{"compound": "orthorhombic NbW2Si6", "space_group": "C222", "method": "DFT (r2SCAN)", "remark": "doubtful: it includes the strain energy of another functional's geometry", "formation energy per atom [eV per atom]": -0.3}